Computed values

1. shorted metal-ferroelectric-metal structure of Pca2_1 HfO$_2$(111) with Ru(0001) as top and bottom electrodes, 6 cation planes thick, hcp Ru strained to fit the film, abrupt single-domain model, polarization counted from cubic fluorite, with 1/2 O removed and 1/2 F added for each outermost cation at its top interface, polarized away from the top interface: r2SCAN+rVV10 (remark: not checked against measurements; includes any change in the interface's reconstruction) energy change from the stoichiometric interface (relative to O2 and F2 at 0 K, uncorrected) -0.10 eV per O replaced
2. water attack facilitated by H₃PO₄(aq) on the SiN_x model cluster SiF₃-NHSi(OH)₃ with rupture of the Si–N bond, extra explicit waters: 3, etchant: 1 M, mechanism: associative, path: alternative to the lowest found: r2SCAN-D4/SMD//B3LYP-D4 (remark: this method missed its lab check; ωB97M-V's Si-N barriers are far below those from measured etch rates) Gibbs energy barrier at 25 °C (largest rise from the reactants or any minimum reached first) 54.5 kJ/mol
3. hydroxylated monoclinic HfO2(001), with 7.6 bridging OH per nm², then modified (OH replaced by F: 5.7 per nm²), recoil ejection of HfF from the surface, kick along the outward normal to the group HfF as a whole with ligands that it shared with its neighbours, which has 4 Hf-O, 1 Hf-F and 1 F-Hf bonds to the surface and whose Hf lies 1.16 Å below the highest atom, 1.06 nm² cell at 0 K: r2SCAN+rVV10 on r2SCAN geometries (remark: not checked against measurements) frozen-atom removal energy (to take neutral HfF far away with every atom frozen) 21.08 eV
4. a-InGaZnO$_4$ cooled at a rate of 270 × 10¹² K/s, mean spectrum of 64 random O atoms, defect-free, 1 eV broadening, energy scale calibrated to ZnO's measured peak: r2SCAN with half a core hole (remark: not checked against measurements; a learned potential made the glass) peak cross-section of the O K-edge absorption (the only peak) 0.94 Mb
5. reaction Ru(C6H6)(chd)* → Ru(C6H6)* + chd* on Ru(0001) precovered with 3.8 NH per nm², 1.59 nm² cell, chd: 1,3-cyclohexadiene: harmonic transition-state theory on rev-vdW-DF2 (remark: this method missed its lab check on clean surfaces' barriers; only an estimate, as no saddle converged; may be too fast, as any rise to the separated fragments isn't counted) log10 of the forward rate constant in s⁻¹ (200 °C) -31.5, log10 of the forward rate constant in s⁻¹ (300 °C) -23.9, log10 of the forward rate constant in s⁻¹ (400 °C) -18.6, log10 of the reaction probability per collision from the gas (300 °C, if the layer doesn't block it) -31.4
6. ordered Hf$_{0.5}$Zr$_{0.5}$O$_2$ (space group #7), $\mathrm{Rh_{Hf}}$ defect, polar orthorhombic phase, Hf and Zr in alternate (001) planes, charge 0, spin 1/2, about C1 symmetry, nucleus: Hf with 7 O at 2.02 to 2.35 Å, 3.44 Å from the atom with the most spin: DD-PBE0 on HSE06 geometries (remark: hardly checked against measurements for such a metal; the isotropic part lacks core polarization) isotropic ¹⁷⁷Hf hyperfine coupling a 2.62 MHz, axial ¹⁷⁷Hf hyperfine coupling b (A∥ = a + 2b) 0.53 MHz
7. quartz (silicon dioxide) (space group #154), $\mathrm{B_{i}}$ defect, net spin 0 μB at charge +1 and 1 μB at charge 0, in a metastable form at charge 0: DD-r2SCAN (remark: one charge is never the lowest (negative U)) transition level above valence band (+1/0) 8.46 eV, transition level below conduction band (+1/0) 2.12 eV
8. wurtzite gallium(III) nitride (space group #186), nearest-neighbor $\mathrm{Mn_{Ga}}$–$\mathrm{B_{Ga}}$ pair, charge +1, spin 3/2, about C1 symmetry, nucleus: Ga with 4 N at 1.93 to 2.01 Å, 3.17 Å from the atom with the most spin: PBEsol on HSE06 geometries (remark: the isotropic part lacks core polarization) isotropic ⁶⁹Ga hyperfine coupling a 19.9 MHz, axial ⁶⁹Ga hyperfine coupling b (A∥ = a + 2b) 1.45 MHz